Mg-Fe-Sn compound MgFeSn4 [#140] by r²SCAN => d ln M/d ln V 1.39, hydrostatic bulk modulus 56.0 GPa
Ti-Mn-Co compound Ti4MnCo3 [#123] by r²SCAN => d ln M/d ln V 3.03, hydrostatic bulk modulus 168 GPa
nickel tin selenide (Ni2SnSe3) [#164] by r²SCAN => d ln M/d ln V 0.70, hydrostatic bulk modulus 61.4 GPa
CrV3S8 [P-6m2] by r²SCAN+rVV10 => d ln M/d ln V 0.72, hydrostatic bulk modulus 33.1 GPa